DFT results

r2SCAN+rVV10 run on otherwise H-terminated Ge(001)-(2×1), reaction Ge2H6(g) → Ge2H5* + H* (dissociative adsorption; Ge2H5 goes to the Ge atom and H to the Sn atom) at the two atoms of one dimer (bare Ge and bare Sn), A = 2.56 nm² per surface cell finished: Ge-Ge distance at the transition state (a bond that the reaction forms) = 2.80 Å, H-Sn distance at the transition state (a bond that the reaction forms) = 2.17 Å, Ge-H distance at the transition state (a bond that the reaction breaks) = 1.68 Å, lower bound on the transition state's imaginary frequency = 198 cm-1